Simulation summary

Formula, System, Method, Remark, Result
acac_ad + H₂O_ad → Hacac_ad + OH_ad on the (110) surface of Mo, "Hacac: acetylacetone (enol), acac: acetylacetonate", harmonic transition-state theory on RPBE//rev-vdW-DF2, -, "log10 of the forward rate constant in s⁻¹ (200 °C, per site at unit coverages) 7.6; log10 of the forward rate constant in s⁻¹ (300 °C, per site at unit coverages) 8.1; log10 of the forward rate constant in s⁻¹ (400 °C, per site at unit coverages) 8.5; log10 of the backward rate constant in s⁻¹ (300 °C, per site at unit coverages) 10.7"
elementary step CH₃C(CH₃)C(CH₃)CH₃* + * → CH₃C(CH₂)C(CH₃)CH₃* + H* on Ru(101̄5), -, harmonic transition-state theory on r²SCAN+rVV10//rev-vdW-DF2, the same calculation in rev-vdW-DF2 missed its lab check on barriers, "log10 of the forward rate constant in s⁻¹ (200 °C) 11.3; log10 of the forward rate constant in s⁻¹ (300 °C) 11.6; log10 of the forward rate constant in s⁻¹ (400 °C) 11.8; log10 of the backward rate constant in s⁻¹ (300 °C, per site at unit coverages) 4.9; log10 of the reaction probability per collision from the gas (300 °C) 0.0"